Computed values

rhombohedral Li<sub>7</sub>Si<sub>2</sub>B in R-3m | PBE | calculated band gap: 0.00 eV